DFT results

Compound	Symmetry	Case	Functional	Remark	Result
MnFeNi2	C2/m	+2% uniaxial strain along [100]	AM05	not the ground state	net spin moment 1.4 μ_B/atom
TiSnSe4	-	2D slab, +1.5% in-plane biaxial strain	r2SCAN	-	electron work function 6.1 eV
GaVC2	#186	-	PBE	-	theoretical Eg (direct) 0.979 eV
GaAl5P3As3	#156	under biaxial strain of -1% in the (0001) plane	PBEsol+D3(BJ)	-	atomic volume 21 Å^3/atom
ordered SrHf0.5Ti0.5O3	#25	under biaxial strain of -1.5% in the (001) plane	PBEsol	-	electron effective mass 2.24 m_0
TiCo6Ge6	#191	under biaxial strain of -2.4% in the (11-20) plane	PBEsol	doubtful	E(ε) − E(0) 21.18 meV per atom
Sr3Zr2O7	#139	-	PBE	-	D_calc 5.049 g/cm³; mean nearest-neighbor separation 2.214 angstrom; length of lattice vector a 4.168 angstrom; mean Zr-site bond distance (CN = 6) 2.090 angstrom
Zr3HfO8	P4/mmm	at 4.5 GPa	r2SCAN+SOC	-	directionally averaged hole effective mass (harmonic mean) 0.718 m_0
Al4As3P	P3m1	-	GFN1-xTB (tight binding)	-	isotropic shear modulus μ (Hill approximation) 30.08 GPa; VRH-averaged elastic modulus E 78.65 GPa; elastic stiffness constant C11 111.7 GPa; elastic stiffness constant C12 53.05 GPa; elastic stiffness constant C13 36.49 GPa; elastic stiffness constant C33 136.5 GPa
InGa2P3	#44	under biaxial strain of +2% in the (001) plane	PBEsol	-	length of lattice vector a 4.015 angstrom; cell parameter along the b axis 12.07 angstrom; c 5.486 angstrom; D_calc 4.338 g/cm³; mean nearest-neighbor separation 2.397 angstrom; shortest bond length from Ga to its first coordination sphere 2.371 angstrom
ordered AlTa0.5Nb0.5O4	#8	uniaxially strained by +3% along [100], zero transverse strain	PBEsol	-	mean nearest-neighbor separation 1.851 angstrom; shortest bond length from O to its first coordination sphere 1.778 angstrom; distance from oxygen to the furthest atom in its first coordination sphere 2.014 angstrom
AlPd6Au	#123	-	SevenNet-0 (machine-learned potential)	-	bulk modulus B 152 GPa
ZrSi5N8	#82	-	PBE0@PBE	-	theoretical Eg (direct) 5.493 eV
Nb5MoC3B3	P3m1	-	MS2	-	theoretical bandgap 0.0 eV
T′-La2PdO4	I4/mmm	-	PBE	doubtful	density of states N(E) averaged over approximately EF ± 0.2 eV 0.326 states/eV per atom
Cu3In	P-3m1	at 2 GPa	WC	-	mean magnitude of the group velocity on the Fermi surface 8.880 10⁵ m/s